DFT results

crystal, space group, functional, result
tetragonal Ta₄PtZn₂, I4/mmm, r2SCAN, volume 16 Å³ per atom
orthorhombic RbV₁₆S₄, Cmmm, r2SCAN, mean surface energy of the equilibrium shape 0.70 J/m²; share of the equilibrium shape on its main form of face 71 %; elongation of the equilibrium shape 1